First-principles data

PBEsol on r2SCAN geometries gives interstitial osmium (Os_i) in WN (tungsten mononitride) (Pm-3m) (remark: not checked against measurements; a lower, disordered structure isn't counted; a lower resting form isn't counted; it pushes an atom of W off its site) a dissolution energy of Os, referenced to bulk Os of 2.07 eV.
PBEsol on r2SCAN geometries predicts that an extra Ir atom in amorphous SrTiO3 (charge +1, Fermi level at mid-gap, mean over cells' lowest sites) (remark: not checked against measurements; a learned potential made the glass) has a dissolution energy relative to bulk Ir of 2.18 eV and a solution energy (atomic Ir reference) of -6.19 eV.
RPBE on r2SCAN geometries predicts that Ru on Si's site in NbSi2 (P6222) (remark: not checked against measurements) has a Ru impurity formation energy, referenced to bulk Ru and bulk Si of 1.75 eV.
DD-PBE0 on r2SCAN geometries gives an extra Mo atom in amorphous Ta3N5 (charge +3, Fermi level at mid-gap, mean over cells' lowest sites) (remark: not checked against measurements; a learned potential made the glass; an electronic state is unsure) a solution energy (atomic Mo reference) of -7.75 eV.
PBEsol on rescaled r2SCAN geometries gives interstitial carbon (C_i) in Ta4N3 (I4/mmm) (most stable site, C next to 6 Ta, C taken from CH4 with release of H2) (remark: not checked against measurements) a heat of solution without zero-point correction of 0.80 eV and a ZPE-corrected solution energy (ZPE from r2SCAN) of 0.27 eV.
DFT-r2SCAN predicts that a chromium substitutional on silicon (Cr_Si) in IrSi (iridium monosilicide) (Pnma) (remark: not checked against measurements) has a Cr impurity formation energy, referenced to bulk Cr and bulk Si of 2.41 eV.
DFT-r2SCAN predicts that the V_B–F complex in TiB2 (titanium diboride) (P6/mmm) (F next to 3 Ti and 4 B, including the vacancy's formation, F taken from F2 gas, removed B referred to the pure element) (remark: not checked against measurements) has a heat of solution without zero-point correction of 3.45 eV and a zero-point-corrected energy of solution ΔE_sol of 3.50 eV.
PBEsol on r2SCAN geometries gives an extra Ag atom in amorphous SiO2 of ordinary density, built by bond switching (charge +2, Fermi level at mid-gap, mean over cells' lowest sites) (remark: not checked against measurements; the glass is a bond-switching model) a dissolution energy relative to bulk Ag of 5.67 eV and a solution energy (atomic Ag reference) of 2.58 eV.
DFT-r2SCAN gives a beryllium substitutional on tantalum (Be_Ta) in Ta5N6 (P6_3/mcm) (the lowest of the inequivalent sites) (remark: not checked against measurements; the ideal crystal is unstable in this method) a Be impurity formation energy, referenced to bulk Be and bulk Ta of -0.12 eV.
DFT-r2SCAN predicts that interstitial niobium (Nb_i) in TaC (tantalum carbide) (Fm-3m) (remark: not checked against measurements) has a dissolution energy of Nb, referenced to bulk Nb of 11.83 eV.
PBEsol on r2SCAN geometries gives a calcium substitutional on silicon (Ca_Si) in RhSi (rhodium silicide) (Pnma) (remark: not checked against measurements) a Ca impurity formation energy, referenced to bulk Ca and bulk Si of 2.86 eV.
DD-PBE0 on r2SCAN geometries gives one additional La atom in a densified amorphous SiO2 network (charge +1, Fermi level at mid-gap, mean over cells' lowest sites) (remark: not checked against measurements; the glass is a bond-switching model) a solution energy (atomic La reference) of -5.91 eV.